{"formula": "tin silicide (SnSi3)", "sg": "P-3m1", "case": "biaxial ε_∥ = -0.5%, (10-10) plane", "xc": "PBEsol", "theoretical band gap [eV]": 0.00}